DFT results

1. otherwise H-passivated Si(001)-(2×1) surface, band of the Si-Si stretch of SiH3 bonded to Si (mixed with the motion of the slab's own bonds; 2 modes per cell) at the reacting site after the step Si2H6(g) → SiH3* + SiH3* (at the two atoms of one dimer (bare Si and bare Si)), cell area 2.4 nm²: rev-vdW-DF2 (remark: not checked against measurements; the product may have lower forms) infrared band strength per cell for out-of-plane polarisation 0.1 km/mol
2. a-SiO₂ (4.1 OH/nm²), band of the symmetric C-H stretch of CH2 bonded to two C (mixed with the symmetric C-H stretch of CH3 bonded to O; one mode per cell) at the reacting site after the step O-H* + Si(nPr)(OMe)3 → O-Si(nPr)(OMe)2* + MeOH, cell area 1.5 nm²: PBEsol (remark: not checked against measurements; one small patch, and a learned potential made the glass; the product may have lower forms; rough, from few k-points) IR band intensity per simulation cell (sum over both field directions parallel to the surface) 8.4 km/mol